{"compound": "chlorinated α-Al2O3(0001) surface holding 5.1 bridging OH and 5.1 terminal Cl per nm²", "system": "surface O atom (bonded to 3 Al, and to Ti of the adsorbate; 2.6 Å below the adsorbate-free surface's top heavy atom; one of 3 alike) beside the adsorbed product of the step O-H* + Ti(OiPr)4 → O-Ti(OiPr)3* + iPrOH, adsorption density 0.73 nm⁻²", "method": "r²SCAN+rVV10", "remark": "the product may have lower forms", "minimum O–Al bond length [angstrom]": 1.79, "longest O–Al bond length [angstrom]": 2.00, "substrate–adsorbate bond distance d(O–Ti) [angstrom]": 2.19}